Computed values

LiInGeS4 [Imma]; r2SCAN+rVV10; mass density: 3.89 g/cc; signed distance to the hull of all other phases (positive above): 88 meV per atom; cohesive energy per atom: 3.67 eV atom⁻¹
Cl2 K1 Na1 [P4/mmm]; r2SCAN+rVV10; lowest optical phonon frequency: 63 1/cm; highest phonon frequency at Γ with the non-analytical term correction: 255 1/cm; frequency of Na vibrating in phase with its periodic images: 109 1/cm
As3 S6 Sb1 [Pc]; r2SCAN+rVV10; heat of formation: -0.20 eV atom⁻¹
Ac1 Pd3 [R-3m]; DFT (r2SCAN); r2SCAN electron-phonon resistivity at 300 K in the lowest-resistivity direction: 39.89 μΩ·cm; resistivity ratio of the least conductive to the most conductive direction at the r2SCAN level: 1.71; electrical resistivity due to phonon scattering at 77 K, calculated with Ziman's formula and the r2SCAN functional: 10.22 μΩ·cm; r2SCAN phonon-limited TCR at 300 K: 0.341 % per K; electron mean free time in the Drude model at 300 K: 14.2 fs; plasma energy ħω_p (r2SCAN): 2.73 eV
As1 H1 Si1 [Cmc2_1]; HSE06+D3; heat of formation: -0.04 eV atom⁻¹
AlSn4Ta3O13 [P1]; r2SCAN with independent particles and G0W0's gap; high-frequency dielectric constant ε_∞ in the independent-particle approximation: 5.44; variation of the optical absorption onset with polarisation: 0.44 eV; photovoltaic efficiency limit for an absorber thickness of 500 nm: 4.5 %; α at λ = 285 nm: 31.69 per μm
P2 Sb1 Se6 Tl1 [P2_1]; r2SCAN+rVV10; heat of formation: -0.26 eV atom⁻¹
Ca1 N2 Sn2 [P-3m1]; DFT (PBEsol); cell volume per atom: 17.2 Å^3/atom
Sr7ClF13 [P-6]; DFT (r2SCAN); net magnetic moment μ: 0.00 μB per atom
cesium platinide [P-3m1]; HSE06+D3; computed min. direct gap: 2.23 eV; mass density: 6.33 g/cc; signed distance to the hull of all other phases (positive above): 148 meV per atom
antimony sulfoiodide [P3m1]; r2SCAN+rVV10 with independent particles and r2SCAN+rVV10's gap; high-frequency dielectric constant ε_∞ in the independent-particle approximation: 11.68; variation of the optical absorption onset with polarisation: 0.00 eV [measured: SbSI (phase not stated): electronic permittivity 10 (along c, 295 K)]
antimony tribromide [P6_3/mmc]; r2SCAN with spin-orbit coupling; bandgap computed using r2SCAN with SOC: 2.29 eV
Ca1 S4 Si1 Sn1 [P2_1]; r2SCAN+rVV10; computed Kane energy at the minimum direct band gap: 0.87 eV
MgIn2 [I4/mmm]; DFT (PBEsol); net magnetic moment μ: 0.00 μB per atom
Cu2 Li1 P2 Sm1 [P-3m1]; DFT (r2SCAN); mass density: 6.23 g/cc; signed distance to the hull of all other phases (positive above): -48 meV per atom; D(E_F): 0.06 per eV per atom
Mg2InO2(BO3) [Pbam]; DFT (r2SCAN); conduction-band density of states effective mass: 0.39 m0; lightest principal electron mass: 0.36 m0; heaviest principal electron mass: 0.42 m0; energy separation to the next conduction band at the CBM: 1.44 eV; hole density-of-states effective mass: 5.44 m0; m_h* along the lightest direction: 2.74 m0
O13 Si7 [P2_1]; DFT (r2SCAN); conduction-band density of states effective mass: 1.11 m0; lightest principal electron mass: 0.62 m0; heaviest principal electron mass: 16 m0; energy separation to the next conduction band at the CBM: 0.56 eV; hole density-of-states effective mass: 1.40 m0; m_h* along the lightest direction: 0.46 m0
LuRu2Si2 [I4/mmm]; DFT (r2SCAN); width of the spectral range with hyperbolic behavior: 0.00 eV; chroma C*: 7; perceptual lightness L*: 74; CIE a*: -2; CIE b*: 6; lowest principal plasma energy: 4.31 eV
Pa1 Rh1 Sn1 [F-43m]; DFT (PBEsol); cell volume per atom: 23.0 Å^3/atom
Ba3Zr2S7 [I4/mmm]; r2SCAN+rVV10 (remark: or more); heaviest principal electron mass: 50 m0
As1 K1 S2 [C2/c]; hybrid DFT (HSE06); computed min. direct gap: 2.61 eV
I4 In3 Tl1 [Pmm2]; r2SCAN+rVV10; mass density: 5.98 g/cc; signed distance to the hull of all other phases (positive above): 2 meV per atom; cohesive energy per atom: 2.58 eV atom⁻¹
Ca2 Pt3 [Immm]; DFT (r2SCAN); r2SCAN resistivity of a square wire of width 8 nm at 300 K: 20.6 μΩ·cm
MgSnS3 [R-3]; r2SCAN+rVV10; maximum phonon frequency ω_max at the Gamma point (no NAC): 359 1/cm; strongest Raman mode frequency: 336 1/cm; Raman scattering efficiency of the strongest peak above 50 cm⁻¹: 4997.9 10⁻⁹ per cm and steradian; Raman efficiency summed over all non-longitudinal modes above 50 cm⁻¹: 6642.8 10⁻⁹ per cm and steradian; Raman peak area ratio A_strongest/A_total for non-LO modes above 50 cm⁻¹: 75 %
B5 C1 Na1 [Pnma]; r2SCAN+rVV10; computed Kane energy at the minimum direct band gap: 0.19 eV
clinocervantite (antimony tetroxide); HSE06, of the electrons alone, at long wavelengths; linear birefringence: 0.155; refractive index: 2.125 [measured: SbO2 (phase not stated): refractive index 2 (at 589 nm, 298 K)]
Mo1 Se4 W1 [P-6m2]; HSE06 with spin-orbit coupling where it matters, averaged at 300 K; average effective mass of holes with the HSE06 hybrid functional: 0.73 m0
K1 S1 Sn1 [P-3m1]; r2SCAN+rVV10; cell volume per atom: 35.1 Å^3/atom
Br11 Ge4 Li3 [C2]; r2SCAN+D4; cell volume per atom: 28.1 Å^3/atom
In1 Zr1 [P4/mmm]; DFT (PBEsol); electron-phonon resistivity at 300 K: 16.1 μΩ·cm
Bi3 Cu1 Mg2 Pd3 [P3m1]; r2SCAN+rVV10; cell volume per atom: 21.4 Å^3/atom
ErAlWO6 [P312]; DFT (r2SCAN) (remark: 4f levels left out); computed VBM–CBM gap: 3.46 eV